First-principles data

According to HSE12, RbNa4CuO2Se (P4/mmm) has a calculated minimum direct band gap of 2.950 eV, a hole eff. mass (directional harmonic avg.) of 0.720 mₑ, a G_Hill of 16.30 GPa, a Hill Young's modulus EH of 42.26 GPa, an elastic stiffness constant C11 of 57.50 GPa and an elastic stiffness constant C12 of 24.05 GPa.